Simulation summary

At the r²SCAN level, KAgCdS2 (P2/c) shows a volume per atom of 26.5 Å³/atom.